When the gas-phase reaction e + TiO(OH)2 → OH⁺ + TiO(OH) + 2e is calculated with PBE0-D3(BJ)//ωB97X-D3(BJ) (remark: not checked against measurements), the 0 K thermochemical threshold energy is 18.10 eV. When the gas-phase ion-pair formation e⁻ + LaMeCl2 → LaCl2⁺ + CH3⁻ + e⁻ is calculated with PBE0-D3(BJ)//ωB97X-D3(BJ) (remark: not checked against measurements), the 0 K thermochemical threshold energy is 8.71 eV. When dissociative ionization of gaseous CoBr by electron impact to form Co⁺ + Br + 2 e⁻ is calculated with ωB97M-V//ωB97X-D3(BJ) (remark: not checked against measurements; the double hybrid and the other functionals disagree; includes a large, rough spin-orbit shift), the 0 K thermochemical threshold energy is 10.82 eV. When the gas-phase dissociative electron attachment e⁻ + GaMe3(NHMe2) → GaMe2(NHMe2) + CH3⁻ is calculated with r2SCAN-D4//ωB97X-D3(BJ) (remark: not checked against measurements), the 0 K thermochemical threshold energy is 3.22 eV. We ran PBE0-D3(BJ)//ωB97X-D3(BJ) on the gas-phase dissociative electron attachment e⁻ + BH(NEt2) → BH + NEt2⁻ (remark: not checked against measurements) and found that its 0 K thermochemical threshold energy is 4.26 eV. When the gas-phase ion-pair formation e⁻ + MoO2EtCl → MoO2Cl⁻ + C2H5⁺ + e⁻ is calculated with r2SCAN-D4//ωB97X-D3(BJ) (remark: not checked against measurements; a ground state's spin is unsure), the 0 K thermochemical threshold energy is 8.73 eV. We ran r2SCAN-D4//ωB97X-D3(BJ) on the gas-phase dissociative electron attachment e⁻ + C3F8 → n-C3F7 + F⁻ (parent molecule: octafluoropropane) (remark: not checked against measurements) and found that its 0 K thermochemical threshold energy is 1.86 eV. When gas-phase negative ion formation via e⁻ + AuCl2 → AuCl + Cl⁻ is calculated with ωB97M-V//ωB97X-D3(BJ) (remark: not checked against measurements), the 0 K thermochemical threshold energy is -1.23 eV. When the gas-phase dissociative ionization e⁻ + BCl3(NHMe2) → BCl3 + HNMe2⁺ + 2 e⁻ is calculated with PBE0-D3(BJ)//ωB97X-D3(BJ) (remark: not checked against measurements), the 0 K thermochemical threshold energy is 9.40 eV. We ran r2SCAN-D4//ωB97X-D3(BJ) on the gas-phase ionizing electron–SiH3(NiPr2) collision yielding SiH3 + NiPr2⁺ + 2e (fragment ion rearranged) (remark: not checked against measurements) and found that its 0 K thermochemical threshold energy is 8.62 eV. We ran r2SCAN-D4//ωB97X-D3(BJ) on the gas-phase ion-pair formation e⁻ + iPrCpH → C5H5⁻ (SMILES [C]1=CC=CC1) + iPr⁺ + e⁻ (parent molecule: 1-isopropylcyclopentadiene) (remark: not checked against measurements) and found that its 0 K thermochemical threshold energy is 10.42 eV. When the dissociative attachment process e + AlF2I → I + AlF2⁻ in the gas phase is calculated with ωB97M-V//ωB97X-D3(BJ) (remark: not checked against measurements), the 0 K thermochemical threshold energy is 1.38 eV. We ran B2GP-PLYP-D3(BJ)//ωB97X-D3(BJ) on the gas-phase dissociative electron attachment e⁻ + Ir(Me-amd)(C2H4)2 → Ir(C2H4)2 + Me-amd⁻ (Me-amd: N,N'-dimethylacetamidinato) (remark: not checked against measurements) and found that its 0 K thermochemical threshold energy is 2.03 eV. We ran PBE0-D3(BJ)//ωB97X-D3(BJ) on the gas-phase dissociative ionization e⁻ + In(NMe2)3 → In(NMe2)2⁺ + NMe2 + 2 e⁻ (remark: not checked against measurements; a ground state's spin is unsure) and found that its 0 K thermochemical threshold energy is 8.54 eV. When the gas-phase reaction e + Ta(NH2)4 → NH2⁺ + Ta(NH2)3 + 2e is calculated with ωB97M-V//ωB97X-D3(BJ) (remark: not checked against measurements), the 0 K thermochemical threshold energy is 15.08 eV. When the gas-phase dissociative ionization e⁻ + InBr3(py) → InBr3 + pyridine⁺ + 2 e⁻ (py: pyridine) is calculated with PBE0-D3(BJ)//ωB97X-D3(BJ) (remark: not checked against measurements), the 0 K thermochemical threshold energy is 10.25 eV.